Computed values

formula  space group  theory  formation energy [eV/atom]
AuAgSn2  P-6m2, hexagonal  PET-OMat-S (machine-learned potential)  -0.10
Ag5CuSn2  Pm, monoclinic  r²SCAN  0.06